Q: What does r²SCAN+U give for MgCrV(PO4)2(OH)2 [P-1]?
A: The free path beyond which half of the heat is carried at 300 K by the Boltzmann equation in r2SCAN+U is 44.2 nm, the share of the heat-carrying phonons' scattering that is by four-phonon collisions at 300 K by the Boltzmann equation in r2SCAN+U is 12.3 % and the share of the lattice thermal conductivity in r2SCAN+U at 300 K that is left in grains of 50 nm is 55.7 %.

Task: estimate the Meep, on r²SCAN result for Sc3As2Te [C2/m].
Answer: wire-grid extinction ratio at 365 nm 28.3 dB and wire-grid transmittance at 365 nm 65 %

Q: What does HSE06, of the electrons alone, at long wavelengths give for K2MoO4 [C2/m]?
A: The birefringence is 0.008 and the refractive index is 1.574.

Q: What does DFT-r2SCAN give for the (011) surface plane of Tb6Ni2Hg [Immm] (no spin)?
A: The work function is 3.03 eV.

Task: estimate the DFT-HSE06 result for BiTiNbO6 [Pna21].
Answer: volume 12.3 Å³/atom

Task: estimate the r²SCANh result for Ti3W2O12 [Pbcn].
Answer: calculated least direct gap 3.68 eV, calculated band gap with spin-orbit coupling 3.55 eV, density 4.21 g/cm³ and energy above competing phases 111 meV/atom

Task: estimate the DFT-r2SCAN result for Nb2Se3 [P21/m].
Answer: root-mean-square Fermi velocity 2.50 10⁵ m/s, plasma frequency along a 1.26 eV, plasma frequency along b 2.30 eV and plasma frequency along c 1.36 eV

Task: estimate the DFT-r2SCAN result for ZrVF6 [Fm-3m].
Answer: largest atomic moment 2.22 μB, magnetisation 0.00 T and lead of parallel spins over the best other order -6 meV per magnetic atom

Q: What does DFT-r2SCAN give for the (121) surface plane of perovskite GdCrO3?
A: The surface energy is 1.64 J/m2.

Task: estimate the DFT-r2SCAN result for Ta3B4 [Immm].
Answer: spin polarisation of the current, negative for the minority spin 0.00 %, lowest plasma frequency of any direction 5.51 eV, highest plasma frequency of any direction 6.59 eV, resistivity times mean free path 11.0 10⁻¹⁶ Ω m², resistivity times mean free path, along the best axis 9.0 10⁻¹⁶ Ω m² and resistivity times mean free path, along the worst axis 13.2 10⁻¹⁶ Ω m²

Q: What does DFT-r2SCAN give for WGeAs [C2/m]?
A: The rise of the highest Raman-active line for 1% of linear compression is 12.6 cm⁻¹.

Q: What does DFT-PBEsol give for Sc12Ni5Al [Immm]?
A: The phonon-limited resistivity at 300 K along the best direction is 132.92 μΩ cm, the ratio of the highest to the lowest resistivity by direction is 1.79, the phonon-limited resistivity at 77 K by Ziman's formula is 28.83 μΩ cm, the rise of the phonon-limited resistivity with temperature at 300 K is 0.359 % per K, the Drude lifetime of the electrons at 300 K is 8.1 fs and the plasma energy in PBEsol is 1.86 eV.